DFT results

amorphous InGaZnO4 (cooled at 270 K/ps), O atom (bonded to 1 In, 1 Ga and 2 Zn; 2.97 Å from the defect) at an O vacancy holding two H (charge 0; as two H on metals; the missing O was bonded to 1 In, 1 Ga and 2 Zn; nearest metals Ga at 1.9 Å, Zn at 2.1 Å, Zn at 3.1 Å, In at 3.3 Å and In at 3.4 Å) by r2SCAN meta-GGA (remark: not checked against measurements; a learned potential made the glass; includes a lasting rearrangement of the glass; with the core hole its sign may differ) => initial-state O 1s core-level binding energy shift relative to the O average in the defect-free film -0.06 eV, defect-induced initial-state shift in the O 1s binding energy of the same atom 0.06 eV